Computed values

The (111) surface of ScAsS (space group Cmcm) was studied in r²SCAN, where its work function Φ equals 3.70 eV. Within r2SCAN+rVV10, the (101) surface of Ni4Pd (space group I4/m) is found to have a work function Φ of 4.51 eV. Within r²SCAN, the (110) face of Fe₃Co₂Be (space group No. 123) is found to have a work function Φ of 4.99 eV. Within r²SCAN, the (0001) face of ZrMn₂Ru₃ (space group No. 164) is found to have a work function Φ of 3.96 eV.